{"compound": "LiHoSn", "space_group": "P6_3mc, no. 186", "method": "HSE06 hybrid DFT", "remark": "4f levels left out", "theoretical electronic band gap [eV]": 0.00}
{"compound": "LiP4N7", "space_group": "Pmn21", "method": "r2SCAN meta-GGA", "E(VB) − E(VB−1) [eV]": 0.00}
{"compound": "2H-vanadium(IV) selenide", "method": "HSE06 hybrid DFT", "theoretical smallest valence-to-conduction band separation at the same k-point [eV]": 0.89}
{"compound": "BaPd2Zn9", "space_group": "I4_1/amd, no. 141", "method": "r2SCAN meta-GGA", "absorption cross section per unit volume of a small sphere in water from 400 to 700 nm [μm²/μm³]": 18, "absorption cross section per unit volume of a small sphere in water from 700 to 1350 nm [μm²/μm³]": 3.7}